{"compound": "triclinic Sc4Ga2AlBN8", "space_group": "P1, triclinic", "method": "LDA", "remark": "doubtful: it includes the strain energy of another functional's geometry", "energy of mixing ΔE_mix (reference states: Sc2GaAlN4 and Sc2GaBN4, both in space group Cm) [meV atom⁻¹]": 42.07}